α-cristobalite SiO₂(101) surface with 4.9 single silanol groups per nm², band of the antisymmetric C-H stretch of CH3 bonded to N (the 2nd highest in wavenumber of 3 such; one mode per cell) at the reacting site after the step O-H* + Mo(NtBu)2(NMe2)2 → O-Mo(NtBu)2(NMe2)* + HNMe2, 1.6 nm² cell by rev-vdW-DF2 (remark: the product may have lower forms) -> mean length of the stretching bonds 1.102 Å
MeSH adsorbed on bare monoclinic WO3(001), coverage 0.92 per nm², intact by rev-vdW-DF2//r2SCAN+rVV10 (remark: not checked against measurements) -> adsorption energy (negative if bound) -0.93 eV